First-principles data

According to r²SCAN shifted to the HSE06 gap+SOC, Ca6Bi3As (space group No. 14) has a refractive index at 589 nm (along b) of 3.56, a refractive index at 589 nm (at 47° from a) of 3.59 and a refractive index at 589 nm (at 12° from c) of 3.84.